Calculations on the barium palladium platinum oxide BaPdPt2O6 in Cmmm with MACE-MPA-0 (machine-learned potential) yield a lowest q = 0 optical phonon frequency ν_opt (minus sign if imaginary) of 71.75 cm-1.